PBEsol predicts that CoNi5 [P4/mmm, no. 123] ([110] axis strained uniaxially by +1.6%) has a softest optical mode frequency at q = 0 (negative if unstable) of 112.1 cm-1.
SevenNet-0 (machine-learned potential) gives V2CrFe [Fm-3m] a softest optical mode frequency at q = 0 (negative if unstable) of 80.55 cm-1.
LDA gives TiMnRhGe [F-43m] a softest optical mode frequency at q = 0 (negative if unstable) of 221.3 cm-1.
PET-OMat-S (machine-learned potential) predicts that CaMn2As2 [P-3m1] (remark: not the ground state) has a softest optical mode frequency at q = 0 (negative if unstable) of 94.22 cm-1.
r2SCAN gives spinel CdIn2O4 ([001] axis strained uniaxially by +1%) a softest optical mode frequency at q = 0 (negative if unstable) of 85.82 cm-1.
PBEsol gives In3Ga2P2Sb3 [R3m, no. 160] ([0001] axis strained uniaxially by +1%) a softest optical mode frequency at q = 0 (negative if unstable) of 26.97 cm-1.
PBEsol predicts that NiAuTe [F-43m, no. 216] has a softest optical mode frequency at q = 0 (negative if unstable) of 100.2 cm-1.
r2SCAN predicts that LaAg2GeSi [I4mm, no. 107] has a softest optical mode frequency at q = 0 (negative if unstable) of 77.90 cm-1.
PBEsol predicts that TaCo2Sb2 [P-3m1] has a softest optical mode frequency at q = 0 (negative if unstable) of 98.37 cm-1.
PBEsol predicts that CdHgZn5S7 [R3m, no. 160] has a softest optical mode frequency at q = 0 (negative if unstable) of 23.05 cm-1.
r2SCAN gives Ru2Rh2Co [Immm, no. 71] a softest optical mode frequency at q = 0 (negative if unstable) of 125.4 cm-1.
r2SCAN gives MgHg3SeTe3 [R3m, no. 160] a softest optical mode frequency at q = 0 (negative if unstable) of 15.89 cm-1.
PET-MAD-S 1.6 (machine-learned potential) gives Y2Au2Al [Cmmm, no. 65] a softest optical mode frequency at q = 0 (negative if unstable) of 71.01 cm-1.
r2SCAN predicts that CsKSe [R-3m, no. 166] has a softest optical mode frequency at q = 0 (negative if unstable) of 38.71 cm-1, a relative permittivity ε_r (electronic contribution, averaged over directions) of 3.227, an orientationally averaged refractive index in the long-wavelength limit of 1.796 and a Δn (n_e − n_o) of -0.018.
PET-MAD-S 1.6 (machine-learned potential) gives YPdAu4 [R3m, no. 160] a softest optical mode frequency at q = 0 (negative if unstable) of 27.44 cm-1.
CHGNet 0.3.0 (machine-learned potential) predicts that Ca2Co3Au [R-3m, no. 166] (ε_biax = +1% in the (10-10) plane) has a softest optical mode frequency at q = 0 (negative if unstable) of -80.93 cm-1.
r2SCAN predicts that Nb4W3Mo2 [P-3m1, no. 164] has a softest optical mode frequency at q = 0 (negative if unstable) of 109.5 cm-1.
r2SCAN predicts that Y3Se2SF3 [R32] has a softest optical mode frequency at q = 0 (negative if unstable) of 114.0 cm-1, a relative permittivity ε_r (electronic contribution, averaged over directions) of 5.699 and an orientationally averaged refractive index in the long-wavelength limit of 2.387.
r2SCAN predicts that FeRhCoSi [F-43m] (-2% uniaxial strain along [001]) has a softest optical mode frequency at q = 0 (negative if unstable) of 210.4 cm-1.
Measurements on unstrained SiO2 (amorphous) find an electronic permittivity of 2.25. Measurements on unstrained SiO2 (quartz) find a refractive index of 1.544 (at 589 nm, single tabulated index). r2SCAN gives SiO2 [P21/c, no. 14] ((001) in-plane biaxial strain of -2.4%, no out-of-plane cell relaxation) a softest optical mode frequency at q = 0 (negative if unstable) of 24.78 cm-1, a relative permittivity ε_r (electronic contribution, averaged over directions) of 2.243 and an orientationally averaged refractive index in the long-wavelength limit of 1.498.
HSE06 gives Mg3BN3 [P4/mmm, no. 123] (ε_biax = +3% in the (001) plane) a softest optical mode frequency at q = 0 (negative if unstable) of 151.5 cm-1.
r2SCAN gives Pt2Ni4AlGe5 [I4/mmm, no. 139] a softest optical mode frequency at q = 0 (negative if unstable) of -32.78 cm-1.
PET-OMat-S (machine-learned potential) gives delafossite AgInO2 [R-3m, no. 166] ([1-100] axis strained uniaxially by -2.4%) a softest optical mode frequency at q = 0 (negative if unstable) of 77.51 cm-1.
r2SCAN gives CsAu3Se2 [P-3m1, no. 164] a softest optical mode frequency at q = 0 (negative if unstable) of 35.20 cm-1.
When unstrained MgSe (phase not stated) is measured, the refractive index is 2.44 (at 589 nm). When unstrained MgSe (rock-salt, Fm-3m) is measured, the electronic permittivity is 5.95. r2SCAN predicts that wurtzite MgSe [P63mc, no. 186] (ε_biax = +1% in the (0001) plane) has a softest optical mode frequency at q = 0 (negative if unstable) of 62.21 cm-1, a relative permittivity ε_r (electronic contribution, averaged over directions) of 4.236, an orientationally averaged refractive index in the long-wavelength limit of 2.058 and a Δn (n_e − n_o) of 0.024.
PET-OMAD-S (machine-learned potential) gives Sc2Ni2Ge [Immm, no. 71] ((010) in-plane biaxial strain of +3%, no out-of-plane cell relaxation) a softest optical mode frequency at q = 0 (negative if unstable) of 94.14 cm-1.
vdW-DF3-opt1 gives YFBr2 [P63/mmc, no. 194] a softest optical mode frequency at q = 0 (negative if unstable) of 20.59 cm-1.
r2SCAN+D3(BJ) predicts that TiPtS3Se [P3m1, no. 156] (ε_biax = -0.8% in the (0001) plane) has a softest optical mode frequency at q = 0 (negative if unstable) of 33.85 cm-1.
PBEsol gives MoNi3 [P63/mmc, no. 194] a softest optical mode frequency at q = 0 (negative if unstable) of 130.2 cm-1.
MACE-MPA-0+D3(BJ) (machine-learned potential) predicts that As2SSe2 [R-3m, no. 166] has a softest optical mode frequency at q = 0 (negative if unstable) of 65.28 cm-1.
HISS predicts that chalcopyrite BeSiN2 [I-42d] has a softest optical mode frequency at q = 0 (negative if unstable) of 473.6 cm-1.
PBEsol predicts that GaAl2N3 [I-4m2] (-1% biaxial strain in the (001) plane) has a softest optical mode frequency at q = 0 (negative if unstable) of 208.0 cm-1, a mean κ_lat (T = 300 K) of 127.0 W/mK, a κ_L perpendicular to c at 300 K of 151.7 W/mK and a lattice thermal conductivity (κ_xx + κ_yy + κ_zz)/3 at 300 K with one isotope per element of 133.2 W/mK.